Calculated properties

With r²SCAN, we obtain for Gd8Si4O19 [P1] a shear modulus of 54 GPa and a Young modulus of 141 GPa.
Calculations on V4GaTe4Se4 [#216] with r²SCAN+rVV10 yield a shear modulus of 34 GPa and a Young modulus of 86 GPa.
With r²SCAN+rVV10, we obtain for Zn7Cd7CuGdTe8Se8 [#8] a shear modulus of 19 GPa and a Young modulus of 51 GPa.
Calculations on Zr32N43 [C2/m] with r²SCAN yield a shear modulus of 109 GPa and a Young modulus of 276 GPa.
Calculations on CeLaN2 [#166] with r²SCAN yield a shear modulus of 73 GPa and a Young modulus of 183 GPa.
Calculations on silicon monotelluride [#14] with r²SCAN+rVV10 yield a shear modulus of 16 GPa and a Young modulus of 40 GPa.
With r²SCAN+rVV10, we obtain for In2Te2S [Imm2] a shear modulus of 14 GPa and a Young modulus of 36 GPa.
Calculations on HfNb3Mn4Fe2Si2 [Cm] with r²SCAN yield a shear modulus of 113 GPa and a Young modulus of 278 GPa.